{"formula": "substrate-free Hf0.5Zr0.5O2 film 6 cation layers thick, cut parallel to the (-111) plane of the monoclinic P21/c crystal", "case": "Hf and Zr in alternate planes, 2×1 cell, bare, doped with 1 Si for Hf per 88 Å² cell, dopants in the middle layers", "xc": "r2SCAN+rVV10", "remark": "not checked against measurements", "mean change on doping in the bond vectors of cation layer 1 (counted from the surface, mean of both faces) [Å]": 0.04, "mean change on doping in the bond vectors of cation layer 2 (counted from the surface, mean of both faces) [Å]": 0.07, "mean change on doping in the bond vectors of cation layer 3 (counted from the surface, mean of both faces) [Å]": 0.15}